Q: What does r2SCAN+rVV10 give for a freestanding (001)-oriented Hf0.5Zr0.5O2 thin film 6 cation layers thick, cut from the ferroelectric orthorhombic Pca2_1 phase (polar axis c, Hf and Zr in alternate planes, with 2 × (O replaced by NH) on each face per 26 Å² cell, faces named by its polarization as cut) (remark: not checked against measurements; the film left that phase as it relaxed, and what it became depends on the search)?
A: The half the slab's total excess 2D stress along the 5.04 Å lattice vector (tensile positive) is -2.18 N/m, the excess in-plane normal force per unit width per face perpendicular to the 5.04 Å cell edge (positive in tension) is 1.40 N/m and the absolute in-plane excess shear stress per surface parallel to the 5.04 Å cell edge is 4.43 N/m.